HfSc3C2Sb2 in P3m1, trigonal by HSE06 -> density of states within about 0.2 eV of the Fermi level 0.409 states/eV per atom
(010) MoNbTaP3 surface in Amm2, orthorhombic, 4.9-Å-thick slab by PBEsol (remark: doubtful: the cells may differ in a second way, such as a distortion that only some of them made, so their differences needn't come from the stated change) -> density of states within about 0.2 eV of the Fermi level 0.748 states/eV per atom
(10-10) Ga3FeMg2 surface in P63/mmc, hexagonal, 9.0-Å-thick slab by HSE03 -> density of states within about 0.2 eV of the Fermi level 0.243 states/eV per atom, spin polarisation near the Fermi level 18.61 %, largest spin moment on one atom 2.863 μB
(110) rock-salt NpSe surface, 10.1-Å-thick slab by r2SCAN -> density of states within about 0.2 eV of the Fermi level 0.798 states/eV per atom, spin polarisation near the Fermi level 43.10 %, largest spin moment on one atom 4.243 μB
(010) Nb6Ti2Zr surface in C2/m, monoclinic, 4.6-Å-thick slab by PBEsol (remark: doubtful) -> density of states within about 0.2 eV of the Fermi level 1.388 states/eV per atom
Au5In2 in C2/c, (100) surface, 13.1 Å film by PBEsol (remark: doubtful) -> density of states within about 0.2 eV of the Fermi level 0.340 states/eV per atom
(100) Cu8Si surface in I4/mmm, tetragonal, 3.8-Å-thick slab by r2SCAN -> density of states within about 0.2 eV of the Fermi level 0.396 states/eV per atom
(11-20) Ca6Ba surface in R-3, rhombohedral, 8.2-Å-thick slab by MS-PBEl -> density of states within about 0.2 eV of the Fermi level 1.426 states/eV per atom